Calculated properties

| compound | system | functional | remark | ΔRA relative to the clean boundary [fΩ m²] | RA product [fΩ m²] | ⟨R⟩, average electron reflection probability [%] | area-normalised Landauer conductance, G/A [×10¹⁵ S/m²] |
|---|---|---|---|---|---|---|---|
| (101) twin boundary in MnP-type NiSi with interstitial carbon | number of solute atoms per unit GB area = 1.98 nm⁻² | r²SCAN + Landauer transport | this method missed its lab check on pure metals' clean boundaries; a lower structure may exist; the solute changed the boundary's structure; may not be converged | -0.12 | 1.56 | 49.3 | 0.3168 |